Calculations on Zn3H2Cl4 in C2, No. 5 with DFT (r2SCAN) yield a volume of 21.5 Å³/atom.
With r2SCAN+rVV10, we obtain for ScCr2O3Cl3 in Pmmn, No. 59 a shear modulus of 30 GPa and a Young's modulus of 74 GPa.